1. tetragonal PrSbTe in P4/nmm: r²SCAN+rVV10 permittivity at 633 nm (ε1) 3.7, permittivity at 633 nm (ε2) 5.5
2. Tl2BiSbSe4 in Imma: r²SCAN+rVV10 permittivity at 633 nm (ε1) 29, permittivity at 633 nm (ε2) 23
3. orthorhombic Ca3Mg4Si4 in Immm: r2SCAN permittivity at 633 nm (ε1) 26, permittivity at 633 nm (ε2) 17
4. tetragonal CrMnCo2 in P4/mmm: r2SCAN permittivity at 633 nm (ε1) 12, permittivity at 633 nm (ε2) 38